First-principles data

inverse spinel MgGa2O4 (Imma), Fe on Mg's site / hybrid DFT (HSE06) / E(2+/+) - E_VBM: 0.36 eV / E_CBM - E(2+/+): 4.19 eV / E(+/0) - E_VBM: 3.15 eV / E_CBM - E(+/0): 1.40 eV
HgZn3Se4 (Pmn21), self-trapped electron / r2SCAN+rVV10 (remark: no self-trapped carrier was found) / polaron binding energy: 0.00 eV